Computed values

With r2SCAN on r2SCAN+rVV10 geometries, we obtain for a surface Ru atom (bonded to 9 Ru, and to Cl and W of the adsorbate; 1.1 Å below the adsorbate-free surface's top heavy atom) beside reacted WCl6 (split into Cl4W (on O and Ru) and 2 × Cl (on Ru)) on (0001) face of ruthenium with 25% of its hcp hollows filled by oxygen in a 2×2 superstructure (coverage 0.99 per nm²) (remark: other products may be lower) a Bader charge of Ru (ground state) of 0.05 e and a Bader charge of Ru (with the core hole, counting its charge) of -0.23 e.